DFT results

At the r2SCAN+rVV10 level, SrNi2Sb2 [I4/mmm] shows a formation energy per atom of -0.57 eV atom⁻¹. According to HSE (33% exact exchange) with charged-cell correction, GeO2, doped with 10^15 cm⁻³ Ga, grown at 1300 °C with anion share 1 and 10^0 bar of hydrogen, annealed at 1100 °C (remark: hydrogen from H2 or its compound with the anion, whichever gives it the lower chemical potential) has an acceptor level EA of 0.682 eV.